Calculated properties

Within r²SCAN, Cs3TeO4F in P-43m (+3% biaxial strain in the (111) plane) is found to have an E_strained − E_unstrained of 5.618 meV/atom and a half-trace of the in-plane stress tensor (compression negative) of 1.076 GPa.
Within r²SCAN, tellurium (Te) in P3_121 (uniaxial strain ε = -0.5% along [0001]) is found to have an E_strained − E_unstrained of 0.104 meV/atom and a uniaxial stress σ (positive in tension) of -0.191 GPa.
Within PBEsol, Mg4HgS2Se3 in R3m (sheared by +3.6% between the [11-20] and [0001] axes) is found to have an E_strained − E_unstrained of 1.405 meV/atom and a tangential stress of 0.496 GPa.
B2NP in P-4m2 (+2.4% (110) biaxial strain, out-of-plane dimension fixed) was studied in r²SCAN, where its E_strained − E_unstrained equals 17.56 meV/atom and its half-trace of the in-plane stress tensor (compression negative) equals 13.36 GPa.
Within rev-vdW-DF2, gray elemental selenium (+1.6% (11-20) biaxial strain, out-of-plane dimension fixed) is found to have an E_strained − E_unstrained of 3.011 meV/atom and a half-trace of the in-plane stress tensor (compression negative) of 1.234 GPa.
Within r²SCAN+D3(BJ)-ATM, NaKInGaF6 in F-43m (sheared by +3% between the [001] and [110] axes) is found to have an E_strained − E_unstrained of 0.578 meV/atom and a tangential stress of 0.451 GPa.
Ni5Al in Cmmm (uniaxial strain ε = -1.5% along [001]) was studied in EAM (force field), where its E_strained − E_unstrained equals 0.570 meV/atom and its uniaxial stress σ (positive in tension) equals -0.944 GPa.
AgAl3As2Te2 in P-4m2 (-0.8% biaxial strain in the (100) plane) was studied in r²SCAN, where its E_strained − E_unstrained equals 1.257 meV/atom and its half-trace of the in-plane stress tensor (compression negative) equals -0.955 GPa.